Computed values

TM predicts that the point defect Cd_Hf in rock-salt HfC (1 in every 16 substituted) has a near-Fermi-level density of states (DOS, window half-width ≈ 0.4 eV) of 0.221 states/eV per atom.
DFT (PBEsol) predicts that antiperovskite Sm3AlC has a unit-cell edge length a of 4.939 Å.
DFT (r2SCAN) gives the point defect Mn_Ni× (site 1 of 5) in VMnNi14 (space group P4/mmm, #123) (calculated in a cell of 32 atoms) (remark: doubtful) a near-Fermi-level density of states (DOS, window half-width ≈ 0.4 eV) of 0.926 states/eV per atom, an electron spin polarization in an energy window around EF of -50.17 %, a total spin magnetic moment of the cell of 22.83 Bohr magnetons and a maximum local spin moment of 3.587 Bohr magnetons.
DFT (r2SCAN) predicts that the (001) surface of Au2Ag8In (space group C2/m) (6.2 Å film) has an average nearest-neighbor distance ⟨dNN⟩ of 2.809 Å, a z_max − z_min of the slab's atomic positions of 5.499 Å and a minimum nearest-neighbour distance of 2.775 Å.
r2SCAN+rVV10 predicts that the (001) surface of CrAl8 (space group I4/mmm) (7.8 Å film) (remark: doubtful) has an electron spin polarization in an energy window around EF of 4.90 %.
hybrid DFT (HSE06) predicts that Br substituting for Se (site 3 of 4) in Li2ZnGeSe4 (space group Pc) (1 in 16) has a unit-cell edge length a of 6.594 Å, a lattice parameter b of 7.067 Å, a cell parameter along the c axis of 10.51 Å, an avg. dopant–NN distance (4 neighbors) of 2.652 Å and a ΔV/V (per-atom volumes) of 1.671 %.
DFT (PBEsol) predicts that the (0001) facet of Ir3Al4 (space group R-3m, #166) (6.7 Å thick) (remark: doubtful) has a work function of 4.43 eV.
hybrid DFT (HSE06) gives the point defect Zn_Al in MoSi2-type Cr2Al (1 in every 9 substituted) a ΔE_sub of 1.04 eV.